First-principles data

HfTaHg5Te (P4/nmm); r2SCAN+rVV10; ρ: 12.63 g/cm^3; cohesive energy of the solid: 2.84 eV atom⁻¹; density of states at the Fermi energy: 0.35 per eV per atom
NaMgPd2 (P4/mmm); PBE; ρ: 6.11 g/cm^3; E_hull (compound itself excluded from the hull): 34 meV atom⁻¹; cohesive energy of the solid: 2.91 eV atom⁻¹; density of states at the Fermi energy: 0.24 per eV per atom
LiAlTe2 (I-42d); r²SCAN; ρ: 3.98 g/cm^3; E_hull (compound itself excluded from the hull): -57 meV atom⁻¹; cohesive energy of the solid: 3.28 eV atom⁻¹
CuAu-ordered copper indium sulfide (P-4m2); r²SCAN; ρ: 4.74 g/cm^3; E_hull (compound itself excluded from the hull): -42 meV atom⁻¹; cohesive energy of the solid: 3.69 eV atom⁻¹; vs expt.: CuInS2 (chalcopyrite, I-42d): density = 4.75 g/cm³
LiSrB3S6 (Cc); r²SCAN; ρ: 2.28 g/cm^3; E_hull (compound itself excluded from the hull): -5 meV atom⁻¹; cohesive energy of the solid: 4.65 eV atom⁻¹
anatase-type tin dioxide (I41/amd); r²SCAN; ρ: 6.13 g/cm^3; cohesive energy of the solid: 4.76 eV atom⁻¹; vs expt.: SnO2 (P42/mnm): cohesive energy = 1381.1 kJ/mol (standard enthalpy of atomisation at 298 K); SnO2 (cassiterite, P42/mnm): density = 7 g/cm³ (synthetic)
Sc3AlB (Pm-3m); r²SCAN; ρ: 2.86 g/cm^3; E_hull (compound itself excluded from the hull): 161 meV atom⁻¹; cohesive energy of the solid: 4.71 eV atom⁻¹; density of states at the Fermi energy: 0.98 per eV per atom
cesium silver antimony iodide (I4/m); r2SCAN+rVV10; ρ: 4.98 g/cm^3; E_hull (compound itself excluded from the hull): 12 meV atom⁻¹; cohesive energy of the solid: 2.57 eV atom⁻¹